formula & case & method & remark & result \\
\hline
2L α-In$_{2}$Se$_{3}$ (AbBcA/BaCcB, tetrahedral sides outward) & at +1% biaxial strain, sites lettered from the bottom, anions in capitals & LDA & not checked against measurements & VBM energy with the top-side vacuum level set to zero -5.099 eV; E$_{CBM}$ w.r.t. the vacuum above the top surface -4.730 eV \\
5-layer MoS$_{2}$ slab with the stacking sequence AbA BcB AbA BcB AbA & sites lettered from the bottom, anions in capitals & rev-vdW-DF2 with spin-orbit coupling & not checked against measurements & Γ-point valence band edge referenced to the upper vacuum level -5.487 eV; layer-projected weight of the valence band maximum (VBM) on layer 1 from the bottom 6 %; layer-projected weight of the valence band maximum (VBM) on layer 2 from the bottom 27 %; layer-projected weight of the valence band maximum (VBM) on layer 3 from the bottom 35 %; layer-projected weight of the valence band maximum (VBM) on layer 4 from the bottom 27 %; layer-projected weight of the valence band maximum (VBM) on layer 5 from the bottom 6 % \\